First-principles data

We ran AM05 on niobium gallium carbide (#166) and found that its density of states within about 0.2 eV of the Fermi level is 0.448 states/eV per atom and its mean Fermi velocity is 4.803 10⁵ m/s. We ran WC on PtNiCu2Al4 (Pmmm) and found that its density of states within about 0.2 eV of the Fermi level is 0.233 states/eV per atom. When HfIrAl intermetallic (#216) is calculated with DFT-PBEsol, the density of states within about 0.2 eV of the Fermi level is 1.774 states/eV per atom and the mean Fermi velocity is 1.890 10⁵ m/s. We ran DFT (r2SCAN) on Hf2TiRh intermetallic (#123) (lattice fixed to that of Hf2ZrRh) and found that its density of states within about 0.2 eV of the Fermi level is 1.155 states/eV per atom. When Pb2GeSi5 (#156) (lattice fixed to that of Sn2GeSi5) is calculated with hybrid DFT (HSE06), the density of states within about 0.2 eV of the Fermi level is 0.094 states/eV per atom. We ran r²SCAN+rVV10 on LaCoAl5 intermetallic (#123) (pressure: 1.5 GPa) and found that its density of states within about 0.2 eV of the Fermi level is 0.252 states/eV per atom. We ran hybrid DFT (HSE06) on CoIn4 (Pm-3m) and found that its density of states within about 0.2 eV of the Fermi level is 0.319 states/eV per atom. We ran DFT-PBEsol on barium zinc tin arsenide (Ba2Zn2SnAs) (#187) and found that its density of states within about 0.2 eV of the Fermi level is 0.758 states/eV per atom, its shear modulus (Hill average) is 20.68 GPa, its Young's modulus (Hill average) is 53.25 GPa, its elastic constant C11 is 67.32 GPa, its elastic constant C12 is 29.92 GPa and its elastic constant C13 is 31.46 GPa.